Calculations on an O atom (bonded to 1 In and 2 Ga; 3.71 Å from the defect) at interstitial H (charge -1; as a hydroxyl; nearest metals Zn at 2.5 Å, Ga at 2.5 Å, In at 2.6 Å, In at 2.7 Å and Zn at 3.0 Å) in a-InGaZnO$_{4}$ (low density, 5.24 g/cc) with DFT-r2SCAN (remark: not checked against measurements; a learned potential made the glass; metals trap two of the electrons, and in HSE06 such forms are almost never as stable as charge +1; includes a lasting rearrangement of the glass; without the cell's charged background, about 0.2 eV higher per unit of positive charge; with the core hole its sign may differ) yield an initial-state O 1s core-level binding energy shift relative to the O average in the defect-free film of 0.07 eV and an O 1s binding energy shift in the initial-state approximation, relative to the same atom without the defect of -0.16 eV.
With DFT-r2SCAN, we obtain for an O atom (bonded to 1 In and 2 Ga; 2.82 Å from the defect) at an O vacancy (charge 0; the missing O was bonded to 3 In and 1 Ga; nearest metals Ga at 1.7 Å, In at 2.0 Å, In at 2.5 Å, In at 2.7 Å and In at 3.2 Å) in a-InGaO (In:Ga = 1:1) (remark: not checked against measurements; a learned potential made the glass; it may ionize in a larger cell; with the core hole its sign may differ) an initial-state O 1s core-level binding energy shift relative to the O average in the defect-free film of 0.10 eV and an O 1s binding energy shift in the initial-state approximation, relative to the same atom without the defect of 0.10 eV.